First-principles data

formula, system, theory, remark, "core-level Ir 4f7/2 binding energy (from the Fermi level, calibrated to one measured line) [eV]", core-level Ir 4f7/2 binding-energy shift (relative to the substrate's own line) [eV], initial-state part of the Ir 4f7/2 shift (relative to the substrate's own line) [eV], final-state (screening) part of the Ir 4f7/2 shift (relative to the substrate's own line) [eV]
Ir(111) surface with a 1/4 ML (2×2) oxygen overlayer in fcc hollow sites, "surface Ir atom (bonded to H and 9 Ir, and to P of the adsorbate; 1.1 Å below the adsorbate-free surface's top heavy atom) beside reacted PH3 (split into HP (on Ir and O), OH (with O from the slab, with no bond to the surface) and H (on Ir)), 0.98 nm⁻² coverage", r²SCAN ΔSCF on r²SCAN+rVV10 geometries, "its lab check passed, but had no case like this; other products may be lower", 60.81, 0.00, -0.22, 0.22